DFT results

borophosphosilicate glass (Si₂₈B₆P₄O₇₅, B:P:Si = 3:2:14), reaction B-O + HF → B-F + H-O of one molecule with one B-O bond, in the reaction product of one representative 1.36 Å bond between the attacked B, bound to 3 O, and the leaving O, bridging 1 B and 1 Si at 127° / r2SCAN+rVV10 (remark: the glass is a bond-switching model; the attacked bond doesn't fully break) / leaving-group distance d(B–O_lg) at the attacked B: 1.70 Å / distance of the molecule's fluorine atom from the attacked boron atom: 1.38 Å / distance between the F of the molecule and the transferred H: 2.97 Å / O···H distance (leaving atom to transferred atom): 0.99 Å